Simulation summary

## rhombohedral AsNaTe2Zr2 (R-3m), tantalum substituting for zirconium, 1 out of 8
HSEsol results
electronic DOS in a window of about ±0.4 eV centered on the Fermi energy: 0.214 states/eV per atom